DFT results

r2SCAN+rVV10//rev-vdW-DF2 run on NO on Al-terminated Al3Ta(110) (remark: the same calculation in rev-vdW-DF2 missed its lab check on binding energies) finished: harmonic free energy of adsorption at 10 Pa and 200 °C = -1.25 eV, harmonic free energy of adsorption at 10 Pa and 300 °C = -0.99 eV, harmonic free energy of adsorption at 10 Pa and 400 °C = -0.73 eV
B2GP-PLYP-D3(BJ)//ωB97X-D3(BJ) run on gas-phase dissociation Cu(acac)(PF3) → Cu(PF3) + acac, acac: acetylacetonato (remark: not checked against measurements) finished: BDE(0 K) = 4.77 eV
r2SCAN meta-GGA run on a-InGaZnO (In:Ga:Zn = 1:2:1), O atom (bonded to 1 In and 2 Ga at 1.86 to 2.22 Å), defect-free, quenched sample 2 (remark: such values missed their lab check; a learned potential made the glass) finished: NQCC C_Q for ¹⁷O = 4.82 MHz, ηQ = 0.65
HSE06-D3(BJ)//r2SCAN+rVV10 run on SiO2(101) (α-cristobalite) with a trimethylsilyl (TMS) coverage of 2.4 nm⁻², bound through O, and an OH coverage of 2.4 nm⁻², etch step (*O)Si(CH3)3 + HBr(g) → (*O)SiBr(CH3)2 + CH4(g) (HBr replacing CH3), 1.63 nm² cell (remark: r2SCAN+rVV10 missed its lab check on barriers) finished: barrier height measured from the adsorbed state = 1.39 eV, relative energy of the transition state, with the separated reactants as zero = 1.02 eV, reverse barrier from the adsorbed products = 2.36 eV, Ea,overall (largest rise from any state to a later one, incl. desorption) = 1.39 eV
RPBE//rev-vdW-DF2 run on RhCl(PF3)2_ads + Al_ads → Rh(PF3)2_ads + AlCl_ads on (Al,Rh)-terminated RhAl(110) (remark: this method puts whole depositions too far uphill) finished: ΔE of reaction with adsorbates at infinite separation = -2.01 eV
r2SCAN meta-GGA run on low-density amorphous InGaZnO4 (4.75 g/cm³), O atom (bonded to 2 In, 1 Ga and 1 Zn; 3.80 Å from the defect) at an O vacancy holding one H (charge +1; as H on metal; the missing O was bonded to 2 In and 1 Ga; nearest metals Ga at 1.9 Å, In at 2.4 Å, In at 2.9 Å, Zn at 3.3 Å and Zn at 4.0 Å) (remark: such values missed their lab check; a learned potential made the glass) finished: NQCC C_Q for ¹⁷O = -2.96 MHz, ηQ = 0.87
HISS + transition-state theory with r2SCAN prefactors run on an O vacancy in amorphous Ga-Zn oxide (Ga:Zn = 1:1), 162-atom sample no. 5 (remark: a learned potential made the glass; not checked against measurements; the highest saddle's energy is only estimated; a lower path may be missing) finished: log10 of the defect diffusion coefficient in cm²/s for charge state +2 at 100 °C = -23.8, log10 of the defect diffusion coefficient in cm²/s for charge state +2 at 200 °C = -18.6, log10 of the defect diffusion coefficient in cm²/s for charge state +2 at 300 °C = -15.4, log10 of the defect diffusion coefficient in cm²/s for charge state +2 at 400 °C = -13.4
HSE06-D3(BJ)//r2SCAN+rVV10 run on β-Si3N4(0001) surface with 6.0 OH groups and 6.0 NH groups per nm², etch step (*N)2(*NH)Si(OH) + HCl(g) → (*N)(*NH)SiCl(OH) + *NH (HCl breaking the Si-N back bond (to *N)), 1.50 nm² cell (remark: one edge is a state of the slab's back; the surface is metastable, as it has a lower form) finished: calculated electronic band gap of the thin slab prior to the step, with surface states included = 5.02 eV, energy of the highest occupied state of the initial slab, referenced to vacuum = -7.26 eV, E_LUMO (slab, before reaction, vs. vacuum) = -2.24 eV, calculated band gap of the thin slab with adsorbed products, including surface states = 5.03 eV
a collision-limit estimate on PBE0-D3(BJ) run on gas-phase reaction Co(CO)2(NO)(py) → Co(CO)(NO)(py) + CO, py: pyridine (remark: not checked against measurements; the functionals disagree widely) finished: upper-bound log10 k(p→∞) at 200 °C, with k in s⁻¹ = 4.4, upper-bound log10 k(p→∞) at 300 °C, with k in s⁻¹ = 6.8, upper-bound log10 k(p→∞) at 400 °C, with k in s⁻¹ = 8.5
r2SCAN+rVV10 run on ZnF2(110) slab, ligand transfer F* + Al(CH3)3 → CH3* + AlF(CH3)2, which hands CH3 to a top Zn atom (originally bonded to 5 F), 1.65 nm² cell (remark: not checked against measurements) finished: E_ads of the reactant prior to reaction (more negative = stronger binding) = -1.81 eV, overall reaction energy, separated reactants to separated products = 0.13 eV
DFT (PBEsol) run on a single Ru adatom on chlorinated monoclinic HfO2(-111), with 2.3 terminal Cl and 6.9 bridging Cl per nm², including any reaction with the surface (remark: the same calculation in r2SCAN+rVV10 missed its lab check; may include a change of the surface itself; it reacts with the surface, and a lower structure may well be missing) finished: energy required to remove the adatom from the surface to vacuum as a free atom = 4.79 eV
transition-state theory on rev-vdW-DF2//r2SCAN+rVV10 run on Si(100)-(2×1), with one F on each dimer atom, etch step (*Si)SiF3 + HF(g) → *SiH + SiF4(g) (HF breaking the last Si-Si back bond; once the site has reacted with 2 F2; Ge in place of one of the site's Si neighbours), 1.18 nm² cell (remark: r2SCAN+rVV10 missed its lab check on barriers) finished: lg(r/s⁻¹) per free surface site at 25 °C, starting from the gas at a pressure of 1 Torr = -15.7, lg(r/s⁻¹) per free surface site at 250 °C, starting from the gas at a pressure of 1 Torr = -8.1, lg(r/s⁻¹) per free surface site at 600 °C, starting from the gas at a pressure of 1 Torr = -3.9, log10 of the rate constant (s⁻¹) from the adsorbed state at 25 °C = -9.2, log10 of the rate constant (s⁻¹) from the adsorbed state at 250 °C = -0.5
harmonic transition-state theory on r2SCAN+rVV10//rev-vdW-DF2 run on reaction Al(CH3)3F* → Al(CH3)3* + F* on Al-terminated RuAl(100) precovered with 16.7 F per nm², 1.07 nm² cell (remark: the same calculation in rev-vdW-DF2 missed its lab check on clean surfaces' barriers; the surface itself rearranges; an adsorbed state may be short-lived; the barrier may be far too high, as the path may not begin at the reactant's lowest pose; the saddle has no imaginary mode on a rigid slab; the layer rearranges into a higher form than its reference, and a lower one may exist; the search may have missed a lower arrangement of the layer) finished: log10 of the rate constant of the forward reaction in s⁻¹ at 200 °C = 5.0, log10 of the rate constant of the forward reaction in s⁻¹ at 300 °C = 6.2, log10 of the rate constant of the forward reaction in s⁻¹ at 400 °C = 7.1, lg(k_rev/s⁻¹) at 300 °C, site-normalised, unit coverages = 6.3
vdW-DF2 run on HCl on the bare (010) surface of orthorhombic NiSi (Pnma, b the shortest lattice parameter), coverage 0.89 per nm², intact (remark: not checked against measurements; the thin slab distorts; the surface is metastable, as it has a lower form; at best metastable, as a reacted form is lower in r2SCAN+rVV10) finished: adsorbate binding energy Eb (more negative = stronger binding) = -0.19 eV
transition-state theory on optB88-vdW//r2SCAN+rVV10 run on amorphous Al2O3 with 7.2 OH per nm², reaction O-H* + acetone → O-(acetone·H)*, 1.11 nm² cell, gas at 10 Pa (remark: r2SCAN+rVV10 missed its lab check on sticking probabilities; includes a surface proton's move; one patch of a glass that a learned potential made; the product can fall back, so it assumes a further step that takes 1 s; the slab has a lower form; with estimated vibrations) finished: log10 of the net rate per site in s⁻¹ at 150 °C, ignoring competing reactions = -17.3, log10 of the net rate per site in s⁻¹ at 250 °C, ignoring competing reactions = -16.9, log10 of the net rate per site in s⁻¹ at 350 °C, ignoring competing reactions = -16.7, log10 of the net rate per site in s⁻¹ at 450 °C, ignoring competing reactions = -16.5
r2SCAN + Boltzmann transport run on atomic hydrogen on the aluminum-terminated (110) facet of the CuAl2 θ phase (one adatom per cell), cut with its top layer 1.35 Å above the next (Al) layer, termination variant 1, 163 Å² surface cell (remark: this method missed its lab check on pure metals) finished: surface diffuseness 1 − p (0 = fully specular) = 0.440, resistivity increase due to surface scattering times film thickness, per surface, for thick films, averaged over the direction of current flow = 5.77 μΩ cm nm, (ρ − ρ_bulk)·d per surface of a thick film, current parallel to [001] = 4.66 μΩ cm nm, (ρ − ρ_bulk)·d per surface of a thick film, current parallel to [1-10] = 6.89 μΩ cm nm, diffuse scattering cross-section per defect, σ_diff = 8.9 Å², rise in ρd above the clean-surface value, normalised to one defect per nm² = 1.16 μΩ cm nm
r2SCAN+rVV10 run on Ru(0001) slab with an ordered (2×2) overlayer of O adatoms in threefold hcp positions (¼ monolayer), surface Ru atom (bonded to O and 9 Ru, and to C of the adsorbate; 1.1 Å below the adsorbate-free surface's top heavy atom) beside reacted CF2 (split into CF (on Ru) and F (on Ru)), coverage 0.99 per nm² (remark: other products may be lower) finished: d_Ru-O = 2.03 Å, minimum Ru–Ru bond length = 2.59 Å, maximum Ru–Ru bond length = 2.83 Å, Ru–C(ads) bond length = 2.02 Å
PBEsol on r2SCAN+rVV10 geometries run on free-standing (111) slab of polar orthorhombic (Pca21) Hf0.5Zr0.5O2 with 2 cation layers, polar axis c, Hf and Zr in alternate planes, bare (remark: not checked against measurements; includes the effect of the field from its faces' net charge) finished: surface excess energy per unit area relative to the parent crystal, averaged over both sides = 1.237 J m-2, total energy relative to the bulk m-phase (P21/c) = 931.1 meV per cation
r2SCAN+rVV10 run on perovskite cell of 8 CaTiO3 units with co-substitution of 2 Ca by Y and 2 Ti by Al, one quasi-random cell, stress-free, space group P1, pseudocubic axes a ≤ b ≤ c (remark: not checked against measurements; the perovskite cell's tilts and polarity may come from its cation order; includes local shifts around the defects) finished: polar displacement parallel to a averaged over titanium sites = 0.015 Å, average Ti polar off-centering along b = 0.014 Å, mean polar displacement Δ_Ti along c = 0.032 Å
DFT-LDA run on rutile-phase TiO2 with 4 substitutional Si on the Ti sublattice per 8-formula-unit supercell, one quasi-random cell, stress-free, space group Cm, the ideal rutile cell's axes a ≤ b (remark: not checked against measurements; the cell is polar, so this may be a frozen ferroelectric's response; undoped rutile TiO2 comes out much too soft; includes local shifts around the defects) finished: polarization P from ionic displacements and formal charges = 10.6 μC/cm2
B2GP-PLYP-D3(BJ)//ωB97X-D3(BJ) run on gaseous B(NCO)3, name: tris(isocyanato)borane (remark: not checked against measurements) finished: IE_v = 11.47 eV, AIE = 10.94 eV, adiabatic electron affinity = 0.59 eV, anion vertical detachment energy = 1.40 eV
HISS run on F_O defect in a-In-Ga-Zn-O with a cation ratio of In:Ga:Zn = 3:1:1, at an O site originally bonded to In at 2.10 Å, In at 2.18 Å, In at 2.23 Å, In at 2.40 Å, Fermi level at the conduction band minimum, against ½F2 and ½O2 (remark: a learned potential made the glass; not checked against measurements; one site in one model) finished: formation energy in charge state +1 = -0.48 eV, formation energy in charge state -1 = 1.62 eV
ωB97X-D3(BJ) run on gas-phase Rh(CH2CHCH2)(CO)2 + SiH2Cl2 → Rh(CH2CHCH2)(SiH2Cl)Cl(CO)2 oxidative addition transition state, singlet path finished: breaking silicon–chlorine bond distance = 2.21 Å, Mayer bond order for the Si-Cl bond being cleaved = 0.79, length of the developing rhodium–silicon bond = 2.57 Å, Mayer bond order (MBO) of the Rh–Si bond being formed = 0.48, length of the developing rhodium–chlorine bond = 2.52 Å, Mayer bond order (MBO) of the Rh–Cl bond being formed = 0.42
DFT (PBEsol) run on cubic Cu in Fm-3m, kink in a ledge lying along [011] on the (100) surface plane, unreconstructed, from the vicinal (11 -2 1) surface with kinks 7.6 Å apart and terraces 9.3 Å wide, mean over the Cu atoms with 10 neighbours within 3.03 Å finished: displacement Δz from the ideal bulk site along the outward normal of the vicinal surface = 0.04 Å, average relative bond-length change Δd/d_bulk = -0.2 %, εd − EF (occupied states only) = -2.68 eV
ωB97M-V/SMD//B3LYP-D4 run on second transition state in the aqueous cleavage of the Si-O bond of Si(OH)-O at a corner of the cube Si8O12, whose other corners bear H (a cluster model of SiO2) by F⁻, 3 further explicit waters, etchant at 1 mol/L, associative path; at this point: Si-O breaks finished: Wiberg bond order between the central Si and the leaving O = 0.21, charge of the central Si in Knizia's intrinsic atomic orbital scheme = 1.95 e, IAO partial charge of the leaving oxygen atom = -1.03 e
PBEsol ΔSCF on r2SCAN+rVV10 geometries run on gaseous pyrrolidine, N atom (bonded to H and 2 C), isolated molecule finished: N 1s photoelectron peak position on a vacuum-referenced binding-energy scale calibrated with one experimental line = 404.65 eV, N 1s binding energy shift relative to N bonded to 3 H in gas-phase NH3 = -0.87 eV
r2SCAN meta-GGA run on rutile TiO2 in P42/mnm, Ru interstitial (Ru_i) (remark: the spin is unsure; a lower state may be missing) finished: Ru local moment for q = +6 (PAW sphere) = 1.36 Bohr magnetons, Ru local moment for q = +5 (PAW sphere) = 1.96 Bohr magnetons, Ru local moment for q = +4 (PAW sphere) = 1.45 Bohr magnetons, Ru local moment for q = +3 (PAW sphere) = 0.80 Bohr magnetons
ωB97X-D3(BJ) run on gaseous SF5Cl⁺, doublet, cation of: chloropentafluorosulfur finished: net atomic charge of sulfur in the Hirshfeld scheme = 0.68 e, lowest Hirshfeld (stockholder) charge at any one fluorine centre = 0.00 e, most positive stockholder (Hirshfeld) charge of any F atom = 0.04 e, net atomic charge of chlorine in the Hirshfeld scheme = 0.27 e, Hirshfeld spin on S = 0.00, Hirshfeld spin population ρ_spin of each F = 0.00
HSE06 on r2SCAN+rVV10 geometries run on Ba-substituted polar orthorhombic ZrO2 with Ba on 3.12% of cation sites and 1.56% of the O sites vacant to compensate it, clamped to the polar phase's (111) plane at -2% biaxial strain, in its own lowest orientation, one quasi-random Zr31BaO63 cell (remark: not checked against measurements) finished: HOMO energy relative to the polar Pca2_1 film, anion-aligned = 0.00 eV, anion-aligned conduction band edge, with the polar Pca21 film's conduction band edge as zero = 0.00 eV
r2SCAN meta-GGA run on the asymmetric 60° grain boundary (-9 3 4)/(-5 -1 20) in C11b WSi2 (remark: not checked against measurements) finished: grain boundary formation energy = 1.66 J m-2
r2SCAN-D4/SMD//B3LYP-D4 run on aqueous cleavage of the Sn-O bond of Sn(OH)3-OSn(OH)2CH3 (a cluster model of a tin-oxo resist) by HF2⁻, 3 further explicit waters, etchant at 1 mol/L, a second alternative to the lowest path found, a path on which the metal first binds the new group (remark: this method missed its lab check; the metal has fewer neighbors than in many solids, so may react far more easily than its film; the metal may hold too few waters; ωB97M-V's barriers on metals are below measured ones; forms with a further bridge, which can be much lower, were left out) finished: Gibbs energy of activation at 25 °C taken as the largest increase from the reactants or any preceding minimum = 56.5 kJ/mol
DFT (PBEsol) run on L21 Cu2HfAl (remark: not checked against measurements) finished: spin-summed Fermi surface area = 26.3 Å⁻², average Fermi velocity = 7.71 ×10⁵ m/s, DOS at EF = 0.305 states/(eV atom)